Simulation summary

| Crystal | Method | Remark | Energy of dissociation at 0 K [eV] |
|---|---|---|---|
| gas-phase dissociation CoEt(CO)4⁺ → Co(CO)4 + C2H5⁺ | ωB97M-V//ωB97X-D3(BJ) | not checked against measurements; the double hybrid and the other functionals disagree | 2.23 |